a learned potential run on a-GaGeTeS (atomic ratio Ga:Ge:Te:S = 5:40:26.4:28.6) finished: mass density ρm = 4.430 g/cm^3, number density = 35.38 atoms/nm³, mean coordination number ⟨r⟩ = 2.971
r2SCAN run on WZnAl amorphous alloy (atomic ratio W:Zn:Al = 49:29:22) (remark: a learned potential made the glass) finished: material density = 12.37 g/cm^3, mean coordination = 12.2, average bond distance = 2.781 Å, energy of formation = 0.249 eV per atom
r2SCAN+rVV10 run on a-Si26.1B8.7O65.2 (remark: a learned potential made the glass) finished: material density = 2.145 g/cm^3, elastic modulus (E) = 52.9 GPa, average cation CN = 3.75, average bond distance = 1.570 Å, energy of formation = -2.86 eV per atom
r2SCAN run on a-TaN (atomic ratio Ta:N = 77:23) (remark: a learned potential made the glass) finished: material density = 15.20 g/cm^3, mean coordination = 11.1, average bond distance = 2.824 Å, energy of formation = -0.401 eV per atom
r2SCAN+rVV10 run on a-Hf20.9Y12.4Ti2.1O64.6 (remark: a learned potential made the glass) finished: material density = 7.718 g/cm^3, elastic modulus (E) = 142 GPa, average cation CN = 6.36, average bond distance = 2.172 Å, energy of formation = -3.77 eV per atom
r2SCAN+rVV10 run on a-Si21.2P6.8Zn6.2O65.8 (remark: a learned potential made the glass) finished: material density = 2.667 g/cm^3, elastic modulus (E) = 59.0 GPa, average cation CN = 4.01, average bond distance = 1.668 Å, energy of formation = -2.64 eV per atom
r2SCAN+rVV10 run on a-Hf24.3Al8.3Zr2.1O65.3 (remark: a learned potential made the glass) finished: material density = 8.114 g/cm^3, elastic modulus (E) = 158 GPa, average cation CN = 6.04, average bond distance = 2.057 Å, energy of formation = -3.62 eV per atom
r2SCAN+rVV10 run on a-Al18.6Si17.9O63.6 (remark: a learned potential made the glass) finished: material density = 2.629 g/cm^3, elastic modulus (E) = 90.9 GPa, average cation CN = 4.19, average bond distance = 1.716 Å, energy of formation = -3.04 eV per atom